Formula & Case & Theory & Remark & Defect-to-DW binding energy (positive means attraction) [eV] & abs(E$_{domain}$ 1 − E$_{domain}$ 2) of the defect [eV] \\
\hline
Si in place of Ga at the 180° domain wall on (11-20) in wurtzite GaN & the armchair inversion boundary, charge +1, one defect per 114 Å² of wall & r2SCAN+rVV10 & not checked against measurements; uncorrected for its images' field, which can attract the wall & 0.131 & 0.000 \\